Simulation summary

We ran HSE06 on r2SCAN geometries on Pmc21 MgZnO2 doped with 1.3×10^21 cm^-3 Sb on Mg sites (6.25% substitution) (chemically ordered alloy, supercell of neutral dopants, lattice constants from undoped r2SCAN, m dopant site, SOC not included) (remark: not checked against measurements; another form is close in energy, and other methods may prefer it; the valence band edge is ill-defined) and found that its theoretical mean energy of the lowest dopant-induced gap band relative to the valence-band maximum is 0.06 eV, its theoretical low-energy edge of the first impurity band in the forbidden gap, referenced to the valence band edge is 0.01 eV, its theoretical top of the lowest impurity band in the gap above the valence band edge is 0.10 eV, its occupation of the lowest dopant-induced band in the gap is 100 %, its localisation on the Sb atom of the lowest in-gap impurity band is 0.0 % and its share on Sb's neighbours of the lowest impurity band in the gap is 21 %.